DFT results

## FeGaAl (space group I4mm), at 4 GPa
hybrid DFT (HSE06) results
theoretical lowest direct bandgap: 1.527 eV

## InGa4Al2Sb7 (space group R3m), -1.5% biaxial strain in the (0001) plane
DFT (PBEsol) results
V/N: 29.0 Å³ per atom

## Mg₆CuGa₂ (space group No. 189)
hybrid DFT (HSE06) results
minimum optical phonon frequency ω_min at the Γ point (imaginary modes negative): 68.21 cm⁻¹

## AuCl₃ (space group No. 14), +1% biaxial strain in the (001) plane
HSE06@PBE results
theoretical lowest direct bandgap: 2.579 eV

## Ga₅N₄Sb (space group No. 160)
SOGGA11 results
V/N: 14.1 Å³ per atom

## MgTaCo₆ (space group No. 123)
PBEsol+SOC results
electronic DOS in a window of about ±0.2 eV centered on the Fermi energy: 1.284 states/eV per atom
maximum local spin moment: 1.577 μB
max. abs. orbital moment on a single atom: 0.131 μB

## AgHgSI (space group No. 51), +0.8% biaxial strain in the (001) plane
SCAN results
orientationally averaged effective hole mass (harmonic average): 1.363 m_0
mean in-plane stress σ_∥ (positive = tensile): 0.318 GPa

## MoO3-II (space group P21/m), -1% biaxial strain in the (001) plane
MS-B86bl results
onset of the high-absorption region (α ≥ 10/μm): 3.204 eV
reflectance at 589 nm: 21.58 %
RI at 589 nm: 2.735
imaginary part of the refractive index at 589 nm: 0.000
RI at 193 nm: 1.560
imaginary part of the refractive index at 193 nm: 1.216
experiment: unstrained MoO3 (Pnma): refractive index = 2.3

## Sc6In2ON (space group P4/mmm)
MS1 results
V/N: 17.9 Å³ per atom

## ordered Mg₀.₅Hg₀.₅O (space group No. 59), on the lattice of MgCdO2
BEEF-vdW results
electronic DOS in a window of about ±0.2 eV centered on the Fermi energy: 0.080 states/eV per atom

## Mg₂AsBiO₆ (space group No. 146)
DFT (r2SCAN) results
formation energy from the elements: -2.00 eV atom⁻¹

## Pb₂Hf₂ZrO₈ (space group No. 12)
MACE-MPA-0 (machine-learned potential) results
remark: without LO-TO splitting
highest Γ-point phonon frequency: 599 cm⁻¹

## Ca₂In (space group No. 189)
DFT (r2SCAN) results
remark: doubtful
electronic DOS in a window of about ±0.2 eV centered on the Fermi energy: 0.482 states/eV per atom

## ZrAu₅Ag₂ (space group No. 139)
MGGAC results
reflectance at 589 nm: 58.38 %
RI at 589 nm: 2.946
imaginary part of the refractive index at 589 nm: 3.569
RI at 193 nm: 1.194
imaginary part of the refractive index at 193 nm: 1.714

## wurtzite HgSe
HSE12 results
remark: doubtful: it includes the strain energy of another functional's geometry
ΔE relative to the B1 phase: -234.5 meV atom⁻¹

## Ba₂SrS₃ (space group No. 164)
DFT (r2SCAN) results
elastic Debye temperature θ_D: 276.8 K

## Hf4AlC2Se (space group P-6m2)
PET-MAD-S 1.6 (machine-learned potential) results
V/N: 16.1 Å³ per atom

## CaS₂ (space group No. 15)
DFT (r2SCAN) results
V/N: 22.4 Å³ per atom

## DyRbSe₂ (space group No. 166)
hybrid DFT (HSE06) results
remark: doubtful: the run may have ended in a false, metastable or unconverged electronic or spin state
theoretical E_gap: 0.00 eV

## Pb₄CdTe₅ (space group No. 139)
hybrid DFT (HSE06) results
theoretical E_gap: 0.65 eV

## ordered PtSSe₀.₅Te₀.₅ (space group No. 11), at 2 GPa
rSCAN results
theoretical E_gap: 0.00 eV

## Sc₅AsTe₄ (space group No. 71)
DFT (r2SCAN) results
V/N: 24.5 Å³ per atom

## TiMnIrPt (space group No. 47)
PBEsol+SOC results
magnetic moment per atom: 0.61 Bohr magnetons per atom

## FeZn2 (space group Pnma)
DFT (PBEsol) results
theoretical E_gap: 0.00 eV